With HSEsol, we obtain for tetragonal InS in I4/mcm a net magnetization of 0.00 μB/atom.